Calculations on *Ru(C₂H₅)Cl(CO)₃ + *H → *RuCl(CO)₃ + *C₂H₆ on Ru(0001) with r²SCAN+rVV10//rev-vdW-DF2 (remark: this method puts whole depositions too far uphill; a ligand is bound by another atom than usual) yield a reaction energy (each species adsorbed separately) of -0.41 eV.